Calculated properties

tetragonal Co2V3PN (space group P4/mmm, No. 123) by r2SCAN meta-GGA → E_form -0.5 eV atom⁻¹
orthorhombic gold dioxide (space group Pnnm, No. 58) by r2SCAN meta-GGA → E_form 0.2 eV atom⁻¹
Ga5Sb4P (space group I-4) by r2SCAN meta-GGA → E_form -0.3 eV atom⁻¹
monoclinic YGeSbTe4 (space group Cm, No. 8) by r2SCAN meta-GGA → E_form -0.6 eV atom⁻¹
GeSbSe (space group C2/m) by r2SCAN+rVV10 → E_form -0.1 eV atom⁻¹
tetragonal ZrMgH4 (space group P4/mmm, No. 123) by r2SCAN meta-GGA → E_form -0.4 eV atom⁻¹
Na2AgSb (space group Cmcm) by r2SCAN+rVV10 → E_form -0.4 eV atom⁻¹
GaAlSi2As2 (space group P3m1) by r2SCAN+rVV10 → E_form -0.3 eV atom⁻¹
Bi14O20(SO4) (space group Cm) by HSE06 hybrid DFT → E_form -1.2 eV atom⁻¹
Pb3BiAuSeS4 (space group Cm) by rev-vdW-DF2 → E_form -0.4 eV atom⁻¹
tetragonal MoGaO4 (space group I41md, No. 109) by r2SCAN+U → E_form -2.0 eV atom⁻¹
LiMg4InSi (space group P4/mmm) by r2SCAN meta-GGA → E_form -0.2 eV atom⁻¹
triclinic Pt5SbSe3 (space group P-1, No. 2) by r2SCAN meta-GGA → E_form -0.4 eV atom⁻¹
La4C3 (space group I-43d) by r2SCAN meta-GGA → E_form -0.1 eV atom⁻¹
rhombohedral BeZr3B5 (space group R32, No. 155) by r2SCAN meta-GGA → E_form -0.9 eV atom⁻¹
LiAl(CN2)2 (space group Pbcn) by B3LYP → E_form -0.6 eV atom⁻¹
orthorhombic InErO3 (space group Ibca, No. 73) by r2SCAN meta-GGA → E_form -2.9 eV atom⁻¹
triclinic CuSeF (space group P-1, No. 2) by r2SCAN meta-GGA → E_form -0.9 eV atom⁻¹
orthorhombic strontium scandate (space group Cmcm, No. 63) by r2SCAN meta-GGA → E_form -3.6 eV atom⁻¹
trigonal germanium ditelluride (space group P-3m1, No. 164) by r2SCAN+D4 → E_form 0.1 eV atom⁻¹
CaSc3O5 (space group Cmcm) by r2SCAN meta-GGA → E_form -3.6 eV atom⁻¹
rhombohedral Ga6CaAs6 (space group R-3m, No. 166) by r2SCAN meta-GGA → E_form -0.5 eV atom⁻¹
orthorhombic Sc2MgS3 (space group Immm, No. 71) by r2SCAN+rVV10 → E_form -1.9 eV atom⁻¹
Hf4C3Cl2 (space group P-3m1) by r2SCAN+D4 → E_form -1.4 eV atom⁻¹